First-principles data

Task: estimate the vdW-DF2 result for tetragonal Br5 I1 Mo1 Rb2 (space group I4mm, no. 107).
Answer: near-Fermi-level density of states (DOS, window half-width ≈ 0.4 eV) 0.417 states/eV per atom, spin polarization near E_F 98.31 % and maximum local spin moment 1.667 Bohr magnetons

Task: estimate the r2SCAN result for a neutral Co-on-Ir antisite defect in rhombohedral Co3 Hf4 Ir1 (space group R-3m, no. 166) (simulation box of 32 atoms).
Answer: greatest distance moved by any host atom 0.035 Å

Task: estimate the PBEsol result for rhombohedral Al1 In1 O3(11-20) (space group R3c, no. 161) (7.7 Å slab).
Answer: surface energy per unit area 1.39 J/m²

Q: What does HSE06 give for Nb6NiCu (space group I4/mmm) (remark: doubtful: it includes the strain energy of another functional's geometry)?
A: The heat of formation is 0.05 eV/atom.

Q: What does r²SCAN+rVV10 give for a neutral Pd vacancy (site 1 of 2) in Pd2Te2SeS (space group P21) (24-atom cell, from the pure elements)?
A: The formation enthalpy is 1.57 eV.

Q: What does mBEEF give for Na substituting for In in InN (space group F-43m) (1 in 16)?
A: The total spin moment per cell is 2.074 Bohr magnetons and the maximum local spin moment is 0.311 Bohr magnetons.

Task: estimate the r2SCAN result for Ga on the Al site in L10 TiAl (1/16 substitution).
Answer: near-Fermi-level density of states (DOS, window half-width ≈ 0.4 eV) 0.798 states/eV per atom

Task: estimate the rVV10 result for a neutral B-on-N antisite defect in r-BN (supercell of 64 atoms, under boron-rich conditions).
Answer: formation enthalpy 4.19 eV

Task: estimate the SevenNet-0 (machine-learned potential) result for the (010) surface of MnFe4 (space group Fmmm) (3.9 Å film).
Answer: surface energy per unit area 1.57 J/m²

Task: estimate the PBEsol result for tetragonal Br5 Cs2 Mo1 O1(100) (space group I4mm, no. 107) (3.7 Å slab).
Answer: surface energy per unit area 0.11 J/m²

Q: What does AM05 give for Sb on the Mg site in monoclinic Mg1 S1 Se3 Zn3 (space group Cm, no. 8) (1/4 substitution) (remark: doubtful: it includes the strain energy of another functional's geometry)?
A: The substitution energy E_sub is 3.86 eV.

Q: What does r2SCAN give for the (100) surface of NbCoAl (space group Pnma) (12.1 Å film) (remark: doubtful: the cell's symmetry or starting geometry may have kept it from a lower structure)?
A: The surface energy per unit area is 2.54 J/m².

Task: estimate the r2SCAN result for monoclinic Al4 Nb1 Ti1 (space group Pm, no. 6).
Answer: calculated E_g 0.00 eV

Q: What does HSE06 give for orthorhombic DyAlO3?
A: The maximum local spin moment is 4.929 Bohr magnetons.
When it is measured, the ordered moment is 8.2 μB (for Dy, 1.5 K).

Q: What does PBEsol give for V2Mo13 (space group P-1)?
A: The bulk modulus B is 270 GPa.

Task: estimate the HSE06 result for hexagonal Co3 Cu1 Ni3(10-10) (space group P63/m, no. 176) (11.3 Å slab) (remark: doubtful: the cells may be in different spin or electronic states, so their differences needn't come from the stated change).
Answer: net magnetization 1.20 μB/atom